ZrTiC2 (space group P4/mmm) / r²SCAN / density of states within about 0.2 eV of the Fermi level 0.135 states/eV per atom / shear modulus (Hill average) 176.0 GPa / Young's modulus (Hill average) 423.5 GPa / elastic constant C11 468.3 GPa / elastic constant C12 130.7 GPa / elastic constant C13 111.7 GPa
TiPtSi2 (space group Pmn2_1), +1.5% biaxial strain in the (001) plane, other dimensions held / PBEsol / density of states within about 0.2 eV of the Fermi level 0.451 states/eV per atom